Calculated properties

Task: estimate the optB88-vdW//rev-vdW-DF2 result for the reaction Ni(iPr-dad)2* → Ni(iPr-dad)* + iPr-dad* on Al/Ni-terminated NiAl(110) precovered with 21.9 Ni per nm² (1.64 nm² cell, iPr-dad: 1,4-diisopropyl-1,4-diazabutadiene) (remark: the same calculation in rev-vdW-DF2 missed its lab check on clean surfaces' barriers; the barrier may be far too high, as the path may not begin at the reactant's lowest pose; the program warned about an electronic state; DFT didn't follow the whole path; it binds differently on the clean surface; the clean surface's value is doubtful).
Answer: energy of the transition state less that on the clean surface, both relative to the gas -1.43 eV

Q: What does LDA on r2SCAN+rVV10 geometries give for a free-standing (001) slab of polar orthorhombic (Pca21) ZrO₂ with 6 cation layers (P along c, 1×2 supercell, 2 × (OH⁻ on the P+ face, H⁺ on the P− face), 1 La_Zr and 1 H_i per 53 Å² cell, dopants in the surface cation layer of the P− face) (remark: not checked against measurements)?
A: The solution energy (taking up hexagonal La2O3 and H2O and giving off monoclinic ZrO2) is -2.301 eV per La.

Q: What does r2SCAN molecular dynamics give for a recoiling As atom in InGaAs2 (CuAu-ordered zinc blende structure, bonded to 2 Ga and 2 In, 144-atom cell at 0 K, kicked along [0.53 -1 -0.79], 57° from pointing at a bonded neighbour, on a line that passes 1.5 Å from the In atom 4.7 Å ahead, one trajectory after a recoil of 11.9 eV)?
A: The kinetic energy of the struck atom (at 675.87 fs) is 0.13 eV.

Q: What does ωB97X-D3(BJ) give for the transition state of the gas-phase protolysis SiI2(CH3)(N(CH3)2) + HI → SiI3N(CH3)2 + CH4 (reaction path with spin multiplicity 1)?
A: The magnitude of the imaginary frequency is 243 cm-1, the Si-H distance (additional bond between the two reactants) is 1.85 Å, the Si-H Mayer bond order (additional bond between the two reactants) is 0.19 and the total Hirshfeld charge on the first reactant's atoms is 0.38 e.

Task: estimate the PBEsol on HSE06 geometries result for an O monovacancy neighboring a Mg-on-Zr substitution in baddeleyite (O₂Zr) (charge +1, spin 1/2, on the O site with 3 Zr at a mean 2.09 Å, about C1 symmetry, nucleus: Zr with 7 O at 2.04 to 2.28 Å, 4.64 Å from the atom with the most spin) (remark: this charge is never the stable one; the isotropic part is numerically unsure by about 3 MHz; the isotropic part lacks core polarization).
Answer: isotropic ⁹¹Zr hyperfine coupling a -2.34 MHz

Q: What does DFT (r2SCAN) give for an In atom (bonded to 5 O; 3.08 Å from the defect) at interstitial H (charge -1; as H on metal; nearest metals Zn at 1.8 Å, In at 1.9 Å, Ga at 2.9 Å, Zn at 2.9 Å and In at 3.1 Å) in non-crystalline In–Ga–Zn oxide with [In]:[Ga]:[Zn] = 1:4:1 (remark: not checked against measurements; a learned potential made the glass; usually not the lowest form at this charge; without the cell's charged background, about 0.2 eV higher per unit of positive charge; with the core hole its sign may differ)?
A: The initial-state In 1s binding-energy shift (relative to its element's mean in the defect-free film) is 0.28 eV and the initial-state In 1s binding-energy shift (relative to the same atom without the defect) is -0.01 eV.

Task: estimate the HSE06 ΔSCF on r2SCAN+rVV10 geometries result for a surface Hf atom (bonded to 3 O and 4 F, and to F of the adsorbate; 2.0 Å below the adsorbate-free surface's top heavy atom) beside reacted SF4 (split into F3S (with no bond to the surface) and F (on Hf)) on F-terminated m-HfO₂(1̄11) (18.3 F nm⁻²) (surface coverage 0.76 nm⁻²) (remark: its lab check passed, but had no case like this; the surface is metastable, as it has a lower form; its calibration, in a metal, may not carry over; other products may be lower; less sure for a transition metal in a compound).
Answer: core-level Hf 4f7/2 binding energy (from the vacuum level of the adsorbate-free surface, calibrated to one measured line) 24.98 eV

Q: What does one-shot HSE06 on r2SCAN+rVV10 orbitals and geometries give for a free-standing (111) slab of polar orthorhombic (Pca21) Hf₀.₅Zr₀.₅O₂ with 5 cation layers (c-axis polarization, alternating hafnium and zirconium planes, HF uptake of 4 per 45 Å² per side) (remark: this method missed its lab check; some molecules are loosely bound and turn easily; sensitive to the arrangement of H; the k-mesh can miss a band edge)?
A: The ionisation energy (from the bulk band edge, polarization's positive face) is 7.15 eV.

Task: estimate the DFT (r2SCAN) result for a Bi-on-Ni substitution in Ni₂Si [Pnma, No. 62] (most favorable crystallographically distinct site, rich conditions limited only by the pure elements or spontaneous vacancies, no other intermetallics or compounds included) (remark: not checked against measurements).
Answer: solution energy (Ni-rich, Bi from bulk Bi) 5.91 eV and solution energy (Si-rich, Bi from bulk Bi) 5.12 eV

Task: estimate the rev-vdW-DF2 result for the reaction Ru(hfac)2(CO)2* + H* → Ru(hfac)(CO)2* + Hhfac* on Ru(0001) precovered with 5.0 H per nm² (1.59 nm² cell, Hhfac: hexafluoroacetylacetone (enol), hfac: hexafluoroacetylacetonate) (remark: this method missed its lab check on clean surfaces' barriers; the layer rearranges into a higher form than its reference, and a lower one may exist; the search may have missed a lower arrangement of the layer; DFT didn't follow the whole path; the clean surface's cell may differ in width; the clean surface's value is doubtful).
Answer: energy of the transition state less that on the clean surface, both relative to the gas -0.48 eV

Q: What does DFT (r2SCAN) give for an In atom (neighbours O at 2.07, 2.12, 2.15, 2.16 and 2.44 Å; H at 2.07 Å; nearest metal Zn at 3.00 Å; 2.07 Å from the defect) at an O vacancy with one H 2.3 Å away (charge 0; as H on metal; the missing O was bonded to 2 In and 1 Ga; the metals nearest to the vacant site are Ga at 1.7 Å, In at 1.8 Å, In at 2.5 Å, Ga at 2.9 Å and Zn at 3.1 Å) in non-crystalline In–Ga–Zn oxide with [In]:[Ga]:[Zn] = 2:3:1 (remark: a learned potential made the glass; this form is never the stable one in HSE06)?
A: The net s spin on the atom (in its PAW sphere) is 0.011 electrons, the net p spin on the atom (in its PAW sphere) is 0.017 electrons and the net d spin on the atom (in its PAW sphere) is 0.011 electrons.

Task: estimate the r2SCAN+rVV10 result for the band of the O-H stretch of hydrogen-bonded OH bonded to Si (one mode per cell) at the reacting site before the step O-MoCl4* + SiH4 → O-MoHCl3* + SiH3Cl (earlier: MoCl5 binds at O-H and loses Cl as HCl) on SiO₂(101) (α-cristobalite, 4.9 single silanols/nm²) (1.6 nm² supercell) (remark: such values missed their lab check in r2SCAN+rVV10; rough for a hydrogen-bonded group).
Answer: anharmonic wavenumber (Morse estimate) 3418 cm-1

Q: What does ωB97M-V/SMD//B3LYP-D4 give for the transition state in the aqueous cleavage of the Ge-H bond of GeH(SiH3)2-H (a cluster model of SiGe) by HF with H3O⁺ (3 further explicit waters, etchant at 1 mol/L, its parts already together, direct path with no adduct; at this point: Ge-F forms, Ge-H breaks and 3 H transfers)?
A: The Ge-H Wiberg bond order (bond to the leaving group) is 0.41, the intrinsic atomic orbital charge on the central Ge is 0.30 e, the intrinsic atomic orbital charge on the leaving H is -0.16 e and the Ge-F Wiberg bond order (forming bond) is 0.22.

Q: What does HSE06 on r2SCAN geometries give for an O atom (bonded to 1 In, 1 Ga and 1 Zn; 3.95 Å from the defect) at an O vacancy with one H 3.2 Å away (charge -1; as H on metal; the missing O was bonded to 3 In and 1 Ga; the metals nearest to the vacant site are Zn at 1.4 Å, In at 1.8 Å, In at 2.3 Å, Ga at 3.0 Å and Ga at 3.5 Å) in low-density a-InGaZnO₄ (ρ = 5.53 g/cm³) (remark: such values missed their lab check; a learned potential made the glass; metals trap two of the electrons, and in HSE06 such forms are almost never as stable as charge +1; includes a lasting rearrangement of the glass)?
A: The quadrupole coupling C_Q of ¹⁷O is 4.85 MHz.

Q: What does PBEsol on r2SCAN geometries give for Mo migration by the vacancy mechanism in TiSi [Pnma] (on Ti's site, paired with a vacancy of Ti, axes b < c < a) (remark: the same calculation in r2SCAN missed its lab check)?
A: The activation energy of diffusion at a fixed vacancy concentration is 3.67 eV.

Q: What does DFT (r2SCAN) give for Janus monolayer Ge₂STe of SnS type with Ge–S in the top sublayer and Ge–Te in the bottom sublayer (optimized after seeding polar displacements) (remark: not checked against measurements; the polarization's branch is taken from another method; another form is lower than the polar one)?
A: The in-plane 2D polarization is 490 pC/m and the effective charge of a metal atom over its polar displacement is 4.5 e.